compound & space group & functional & bulk modulus K [GPa] \\
\hline
Ti2SiGe & P2/m & PET-OMAD-S (machine-learned potential) & 126 \\